DFT results

crystal & symmetry & system & theory & remark & result \\
\hline
BiYTe3 & R3m & 2D sheet, 2-layer-thick film & GGA-PBE & - & theoretical lowest direct bandgap 0.145 eV \\
WTaC (11-20) surface & P3m1 & film thickness 4.6 Å & GGA-PBEsol & - & E_vac − EF 3.88 eV \\
Cd2SSe & P3m1 & - & PBEsol+D3(BJ) & doubtful: it includes the strain energy of another functional's geometry & formation energy -0.53 eV atom⁻¹ \\
LuN (001) surface & Fm-3m & film thickness 11.9 Å & RPBE & - & ionization potential 2.81 eV \\